Calculated properties

rhombohedral Mn2O3 in R-3, rhombohedral / r2SCAN (remark: doubtful: it includes the strain energy of another functional's geometry) / ΔE_f: -1.81 eV per atom; vs expt.: Mn2O3 (phase not stated): formation enthalpy -959 kJ/mol (298 K)
orthorhombic CeNi in Cmcm, orthorhombic / HSE06 / ΔE_f: -0.30 eV per atom; vs expt.: formation enthalpy -60.6 kJ/mol (CrB type)
orthorhombic VNbO4 in Cmmm, orthorhombic / PBEsol / ΔE_f: -2.59 eV per atom
ScAlSi2 in P-3m1 / LDA / ΔE_f: -0.40 eV per atom